First-principles data

TaSbS5 in Cmcm by DFT (PBE) → formation energy -0.07 eV per atom
Hf₃VO₈ in Amm2 by DFT-LDA → formation energy -3.57 eV per atom
In₃AlGa₂N₆ in P31m by DFT-LDA → formation energy -0.57 eV per atom
ScAl₃N₄ in P-43m by DFT-LDA → formation energy -1.73 eV per atom